First-principles data

the reaction O2* → 2 O* on Ir(111) precovered with 2.5 Me-amd per nm², 1.61 nm² cell, Me-amd: N,N'-dimethylacetamidinate by RPBE//rev-vdW-DF2 (remark: the clean surface's cell may differ in width) → ΔΔE_TS (covered − clean, each vs. gas phase) -0.38 eV
CH3CH2OH* → CH3CHOH* + H* on Rh(111) already carrying 9.9 × 10¹⁴ F adatoms/cm², A = 1.01 nm² by rev-vdW-DF2 (remark: this method missed its lab check on clean surfaces' barriers; it binds differently on the clean surface) → ΔΔE_TS (covered − clean, each vs. gas phase) -0.67 eV
the reaction Ru(EtCp)(dmpd)* → Ru(dmpd)* + (EtCp)* on Ru(10-15) precovered with 5.9 O per nm², 1.69 nm² cell, dmpd: 2,4-dimethylpentadienyl by r²SCAN+rVV10//rev-vdW-DF2 (remark: the same calculation in rev-vdW-DF2 missed its lab check on clean surfaces' barriers; the barrier may be far too high, as the path may not begin at the reactant's lowest pose; the layer rearranges into a higher form than its reference, and a lower one may exist; the search may have missed a lower arrangement of the layer; the clean surface's value is doubtful) → ΔΔE_TS (covered − clean, each vs. gas phase) 3.81 eV
H abstraction from CH3CH2OH* to give CH3CHOH* and H* on Mo(110) bearing 1.7 PhEt per nm², 1.75 nm² cell, PhEt: ethylbenzene by RPBE//rev-vdW-DF2 (remark: the search may have missed a lower arrangement of the layer; the clean surface's cell may differ in width) → ΔΔE_TS (covered − clean, each vs. gas phase) 0.62 eV
cleavage of RuCl2* into RuCl* and Cl* on CsCl-structured RuSi(110) with Ru/Si termination and 14.4 preadsorbed Si per nm², A = 0.97 nm² by RPBE//rev-vdW-DF2 (remark: the saddle has no imaginary mode on a rigid slab; a lower path, on which other bonds change too, may exist) → ΔΔE_TS (covered − clean, each vs. gas phase) -1.54 eV
the reaction RuCp2* → Ru(Cp)* + (Cp)* on Al-terminated RuAl(100) precovered with 2.5 (Cp) per nm², 1.61 nm² cell by optB88-vdW//rev-vdW-DF2 (remark: the same calculation in rev-vdW-DF2 missed its lab check on clean surfaces' barriers; only an estimate, as no saddle converged; the clean surface's value is doubtful) → ΔΔE_TS (covered − clean, each vs. gas phase) 0.89 eV
decomposition of SiHCl3* to SiHCl2* + Cl* on the Co/Si termination of CoSi(100) in the presence of preadsorbed cobalt (20.5 atoms/nm²), A = 1.17 nm² by optB88-vdW//rev-vdW-DF2 (remark: the same calculation in rev-vdW-DF2 missed its lab check on clean surfaces' barriers; it binds differently on the clean surface; further bonds break past the saddle) → ΔΔE_TS (covered − clean, each vs. gas phase) 0.49 eV
H loss from SiHCl3* to form SiCl3* and H* on the Si-terminated (111) facet of C54-type TiSi2 already bearing 5.9 I adatoms per nm², A = 1.36 nm² by r²SCAN+rVV10//rev-vdW-DF2 (remark: the same calculation in rev-vdW-DF2 missed its lab check on clean surfaces' barriers; the layer has a lower arrangement that the search missed; the barrier may be too high, as the path starts above the reactants' lowest state; the surface itself rearranges; the layer rearranges into a higher form than its reference, and a lower one may exist; the clean surface's value is doubtful) → ΔΔE_TS (covered − clean, each vs. gas phase) 1.57 eV